Calculated properties

Crystal; System; Method; Remark; Result
amorphous Al2O3 surface bearing 7.2 OH groups per nm²; "reaction O-H* + MoCl5 → O-MoCl4* + HCl at a full inhibitor layer of 1,2-ethanedithiol (bound by ethanedithiol + OH* → C2H5S2* + H2O; 2.7 per nm²), 1.11 nm² surface unit cell, gas-phase pressure of 10 Pa"; transition-state theory on r2SCAN+rVV10; "not checked against measurements; an unconfirmed saddle; one patch of a glass that a learned potential made; the separated products may be too high; the slab has a lower form; with estimated vibrations"; "log10 of the net rate per site in s⁻¹, ignoring competing reactions (250 °C) -7.9; log10 of the net rate per site in s⁻¹, ignoring competing reactions (400 °C) -6.7; log10 of the net rate per site in s⁻¹, ignoring competing reactions (550 °C) -5.9"
amorphous HfO2 surface bearing 6.7 OH groups per nm²; reaction MoCp2H2 → MoH(C5H5)2* + H* (MoCp2H2 = bis(cyclopentadienyl)dihydridomolybdenum), 1.19 nm² surface unit cell; HSE06-D3(BJ)//r2SCAN+rVV10; "r2SCAN+rVV10 missed its lab check on barriers; from a constrained structure, not a true saddle; one patch of a glass that a learned potential made"; "activation barrier (from the adsorbed state) 2.68 eV; transition-state energy (relative to the separated reactants) 1.07 eV"
clean (111) facet of Ir; "bis(ethylcyclopentadienyl)ruthenium adsorbed on a full inhibitor layer of (dimethylamino)trimethylsilane (bound by SiMe3(NMe2) → SiC5H14N* + ½ H2; 1.9 per nm²), less one molecule per cell,, 1.59 nm² surface unit cell, gas-phase pressure of 10 Pa"; transition-state theory on optB88-vdW//r2SCAN+rVV10; "not checked against measurements; with estimated vibrations"; log10 of the equilibrium fractional coverage by the intact molecule, ignoring reactions (250 °C) -1.4
α-cristobalite SiO2(101) with a surface OCH3 density of 4.9 nm⁻²; RuO4 adsorbed, 1.63 nm² surface unit cell; transition-state theory on r2SCAN+rVV10; not checked against measurements; "Arrhenius activation energy of molecular desorption (250 °C) 0.40 eV; log10 of the prefactor of molecular desorption in s⁻¹ (250 °C) 15.4; log10 of the rate constant of molecular desorption in s⁻¹ (150 °C) 10.6; log10 of the rate constant of molecular desorption in s⁻¹ (250 °C) 11.6; log10 of the rate constant of molecular desorption in s⁻¹ (350 °C) 12.2; log10 of the rate constant of molecular desorption in s⁻¹ (450 °C) 12.6"
clean (111) facet of Rh; reaction Ru(EtCp)2 → Ru(EtCp)* + EtCp* (Ru(EtCp)2 = bis(ethylcyclopentadienyl)ruthenium), 0.99 nm² surface unit cell; RPBE//r2SCAN+rVV10; "not checked against measurements; its electronic state is in doubt; r2SCAN+rVV10's magnetism here may be an artefact"; reaction energy (from the separated reactants to the adsorbed products, with the surface annealed) -0.09 eV
clean (110) facet of Cu; "reaction HfCl4 → HfCl3* + Cl* at a full inhibitor layer of butanethiol (bound by BuSH → C4H9S* + ½ H2; 5.6 per nm²), less one molecule per cell,, 1.08 nm² surface unit cell, gas-phase pressure of 10 Pa"; transition-state theory on rev-vdW-DF2//r2SCAN+rVV10; "not checked against measurements; from a constrained structure, not a true saddle; the inhibitors move aside, over an unknown barrier; the top may be a constrained point on the way into the layer; with estimated vibrations"; log10 of the rate constant of the reaction from the adsorbed state in s⁻¹ (250 °C) -0.5
bare TiN(100); "MoO2Cl2 adsorbed on a full inhibitor layer of CF3C2H4SH (bound by CF3C2H4SH → C3H4SF3* + ½ H2; 5.6 per nm²), 1.78 nm² cell"; r2SCAN+rVV10; "not checked against measurements; its electronic state is in doubt"; molecular adsorption energy (negative if bound) -0.31 eV
clean (0001) facet of Ru; "bis(hexafluoroacetylacetonato)copper adsorbed on a full inhibitor layer of (dimethylamino)trimethylsilane (bound by SiMe3(NMe2) → SiC5H14N* + ½ H2; 1.9 per nm²), 1.57 nm² surface unit cell"; optB88-vdW//r2SCAN+rVV10; "not checked against measurements; the adsorbed precursor is ionized, so this holds only at about one per cell"; molecular adsorption energy (negative if bound) -1.63 eV